* HgZnBeTe3 in Imm2: r²SCAN+rVV10 shear modulus μ 23 GPa, Young modulus 60 GPa
* Cu₃TlO₄ in #123: r²SCAN+U+rVV10 density ρ 6.56 g/cm³, energy relative to competing phases 165 meV per atom, DOS at EF 0.02 per eV per atom
* Ga₅Hg₄KS₁₂ in #1: r2SCAN meta-GGA donor level depth EC − ED (hydrogenic model) 21.97 meV, hydrogenic donor radius 25.4 Å, static permittivity εs in the screened Coulomb potential of a point charge 12.9
* ReTa₄₈Si₁₅ in #1: r2SCAN meta-GGA average volume per atom 17 Å^3/atom
* Cd₃S₂BrCl in #198: r²SCAN+rVV10 donor level depth EC − ED (hydrogenic model) 32.2 meV, hydrogenic donor radius 18.8 Å, static permittivity εs in the screened Coulomb potential of a point charge 12.3
* Ru₃Ge in #194: r2SCAN meta-GGA site magnetic moment (max.) 0.67 μ_B, saturation magnetisation μ_0M_s 0.44 T, magnitude of the spin polarization at the Fermi level 30 %, E(lowest non-FM order) − E(FM) 27 meV per magnetic atom
* Th3Co in Pnma: r2SCAN meta-GGA density ρ 11.62 g/cm³, energy relative to competing phases 20 meV per atom, E_coh per atom 5.71 eV atom⁻¹, DOS at EF 1.17 per eV per atom
* Na₇Ba₄CaMg₄SiO₃₂P₇ in #1: r2SCAN meta-GGA bulk modulus B 90 GPa
* AuBa in #63, (111)-oriented surface: r2SCAN meta-GGA work function Φ 2.4 eV
* Zn₄OsRu₃Ni₂₄ in #65: r2SCAN meta-GGA (remark: the magnetic order is undecided) site magnetic moment (max.) 0.62 μ_B, saturation magnetisation μ_0M_s 0.25 T, magnitude of the spin polarization at the Fermi level 20 %, E(lowest non-FM order) − E(FM) 4 meV per magnetic atom
* TiV2C3 in C2/m: r2SCAN meta-GGA formation energy from the elements -0.7 eV atom⁻¹
* FeOCl-type titanium(III) oxychloride, (001)-oriented surface: r2SCAN meta-GGA surface formation energy 0.0 J/m²
* Zr₅Sc₂O₁₃ in #146, (022̄1)-oriented surface: r2SCAN meta-GGA surface formation energy 1.4 J/m²
* AlSbSiO₆ in #102, (101)-oriented surface: r2SCAN meta-GGA (remark: may be polar) surface formation energy 1.5 J/m²
* Ga37As34 in P3, (10-10) surface: r2SCAN meta-GGA (remark: on the second side of (10−10), nearest to As and Ga) r2SCAN E_act for surface dissociation of H₂ (gas-phase initial state) 0.17 eV, transition-state energy ETS for dissociative adsorption of H₂ (r²SCAN) 0.17 eV
* Rh₂Er₃Ge₃ in #63, (010)-oriented surface: RPBE adsorption energy of atomic nitrogen at the GGA-RPBE level -0.38 eV
* Mo₂SnF₈ in #2: r2SCAN meta-GGA magnetic moment per atom 0.0 μB per atom
* ordered Mg₀.₂₅Cd₀.₅Zn₀.₂₅O in #74: r²SCANh formation energy from the elements -1.7 eV atom⁻¹
* Sc₂CoCaSbI₄ in #160: r²SCAN+rVV10 magnetic moment per atom 0.0 μB per atom
* ordered Hf₀.₅Ti₀.₅O₂ in #15: r2SCAN meta-GGA energy relative to competing phases 6 meV per atom
* Zn2GeTe4 in I-4: r²SCAN+rVV10 shear modulus μ 23 GPa, Young modulus 57 GPa
* As₁₅Te₂S₁₆Br₁₅ in #1, (100)-oriented surface: r²SCAN+rVV10 surface formation energy 0.2 J/m²
* TlHfO₅As in #76, (110)-oriented surface: r2SCAN meta-GGA VBM depth below vacuum 6.3 eV
* YKCs₂H₆ in #4: HSE06 hybrid DFT calculated minimum direct energy gap 3.55 eV, calculated SOC-corrected band gap 3.54 eV